Calculated properties

We ran optB88-vdW//rev-vdW-DF2 on H atom transfer from adsorbed CH₂OH to the Si-terminated C54-TiSi₂(111) surface, leaving CHOH* (remark: the same calculation in rev-vdW-DF2 missed its lab check) and found that its forward activation barrier from the adsorbed reactant is 0.93 eV.

When the reaction Mo((CH3)3CN)(N(CH3)2)2* → Mo((CH3)3CN)(N(CH3)2)* + N(CH3)2* on Mo(111) is calculated with r²SCAN+rVV10//rev-vdW-DF2 (remark: the same calculation in rev-vdW-DF2 missed its lab check), the forward activation barrier from the adsorbed reactant is 0.08 eV.

When the reaction PF3* → PF2* + F* on Si-terminated PtSi(011) (axes b < a < c) is calculated with rev-vdW-DF2 (remark: this method missed its lab check), the forward activation barrier from the adsorbed reactant is 0.72 eV and the transition-state energy relative to the gas-phase reactant is 0.28 eV.

When Cl atom transfer from adsorbed SiH₂Cl to the Si-terminated CoSi₂(111) surface, leaving SiH₂* is calculated with rev-vdW-DF2 (remark: this method missed its lab check), the forward activation barrier from the adsorbed reactant is 0.23 eV.